Simulation summary

crystal, space group, system, functional, result, experiment
MgZnI4, P2/m, "free-standing 2D crystal, 2-layer", HSE06@PBE, electron affinity 3.87 eV, -
Be, P63/mmc, "(11-20) surface, 6.8 Å film", PET-OMAD-S (machine-learned potential), specific surface energy 2.33 J/m², "Be (hcp, P63/mmc): mean surface energy 1 J/m²"